DFT results

## atomic H adsorbed on Si-terminated Mo3Si(110) precovered with 11.8 Si per nm², simulation cell of 1.35 nm² in the surface plane
RPBE//rev-vdW-DF2 results
remark: the same calculation in rev-vdW-DF2 missed its lab check on clean surfaces; the surface itself rearranges
formation energy (against H2(g)): -0.25 eV
change in adsorption energy from the clean surface (positive if weaker): -0.32 eV

## missing oxygen atom near the interface of o-HfO2(100) on a-Al2O3, 1.0 Å into the amorphous Al2O3 from interface 2, at a site bonded to 2 Al + 1 Hf, Fermi level at the VBM of orthorhombic HfO2, against O2 molecules
hybrid DFT (HSE06) results
remark: one site in one model; a lower structure may be missing; not checked against measurements
formation energy (charge +2): -0.82 eV

## Se on Si's site near the interface of pseudomorphic Si0.75Ge0.25 on Si(001), 2.0 Å into the Si from interface 1, at a site bonded to 4 Si, Fermi level at the VBM of Si0.75Ge0.25, against trigonal Se and Si
HISS results
remark: one site in one model; not checked against measurements
formation energy (charge +2): 0.47 eV
formation energy (charge +1): 0.98 eV
formation energy (charge 0): 1.88 eV

## SiH3SiH2 adsorbed on Si-precovered Ir(211) with 3.7 Si atoms per nm², simulation cell of 1.09 nm² in the surface plane
optB88-vdW//rev-vdW-DF2 results
remark: the same calculation in rev-vdW-DF2 missed its lab check on clean surfaces; a pose with a barely broken bond is lower; an adsorbed state may be short-lived
formation energy (against SiH4(g) and H2(g)): -0.79 eV

## AlH(CH3) adsorbed on Al-terminated RuAl(100) precovered with 1.9 dmbd per nm², 1.61 nm² cell, dmbd: 2,3-dimethylbutadiene
optB88-vdW//rev-vdW-DF2 results
remark: the same calculation in rev-vdW-DF2 missed its lab check on clean surfaces; the program warned about an electronic state
formation energy (against Al(s) and CH4(g)): -0.21 eV

## Si on Hf's site near the interface of Hf0.5Zr0.5O2/SiO2 on Si(001), 0.7 Å into the amorphous Hf0.5Zr0.5O2 from interface 2, the first interface of SiO2 with Hf0.5Zr0.5O2, at a site bonded to 6 O, Fermi level at the VBM of Si, against Si and hcp Hf
hybrid DFT (HSE06) results
remark: one site in one model; not converged with the cell's size; a hybrid's energy for a metal is a doubtful reference; not checked against measurements
formation energy (charge 0): 2.35 eV

## AlH(CH3) adsorbed on Al/Ni-terminated NiAl(110) precovered with 1.2 iPr-amd per nm², 1.64 nm² cell, iPr-amd: N,N'-diisopropylacetamidinate
r2SCAN+rVV10//rev-vdW-DF2 results
remark: the same calculation in rev-vdW-DF2 missed its lab check on clean surfaces
formation energy (against Al(s) and CH4(g)): -0.73 eV

## In on Hf's site near the interface of amorphous HfO2 on amorphous InGa3Zn2O8, 1.8 Å into the amorphous HfO2 from interface 1, at a site bonded to 6 O, Fermi level at the VBM of amorphous InGa3Zn2O8, against tetragonal In and hcp Hf
DFT (r2SCAN) results
remark: one site in one model; not checked against measurements
formation energy (charge +1): 6.39 eV
formation energy (charge 0): 7.47 eV
formation energy (charge -1): 8.03 eV

## COOH adsorbed on the Rh(111) surface precovered with 3.0 × 10^14 PF3/cm², simulation cell of 1.01 nm² in the surface plane
r2SCAN+rVV10//rev-vdW-DF2 results
remark: the same calculation in rev-vdW-DF2 missed its lab check on clean surfaces; the slab's lower magnetic state isn't used
formation energy (against H2O(g), CH4(g) and H2(g)): 1.14 eV
change in adsorption energy from the clean surface (positive if weaker): -0.07 eV

## CH3CCHC adsorbed on θ-CuAl2(101) (Al/Cu-terminated)
rev-vdW-DF2 results
remark: this method missed its lab check
formation energy (against CH4(g) and H2(g)): 4.58 eV

## SiH3SiH2SiH2/TaSi2(10-12) (Si-terminated, Si precoverage 11.8 nm⁻²), simulation cell of 1.53 nm² in the surface plane
RPBE//rev-vdW-DF2 results
remark: the same calculation in rev-vdW-DF2 missed its lab check on clean surfaces
formation energy (against SiH4(g) and H2(g)): -0.14 eV

## HCO adsorbed on Mo(110) precovered with 3.6 PF3 per nm², 1.12 nm² cell
r2SCAN+rVV10//rev-vdW-DF2 results
remark: the same calculation in rev-vdW-DF2 missed its lab check on clean surfaces
formation energy (against CH4(g), H2O(g) and H2(g)): 0.30 eV
change in adsorption energy from the clean surface (positive if weaker): 0.06 eV